DFT results

formula; functional; remark; formation energy (against BH3(g), HBr(g) and H2(g)) [eV]
BBr/Mo(110); rev-vdW-DF2; this method missed its lab check; -2.45